Calculated properties

r²SCAN gives Al at the Σ9 (221)[1-10] symmetric tilt grain boundary in fcc Rh (substituting on the most compressed Rh site, one solute atom per 0.87 nm²) (remark: this method missed its lab check) a segregation energy from a substitutional site in bulk Rh (negative if bound) of 0.01 eV.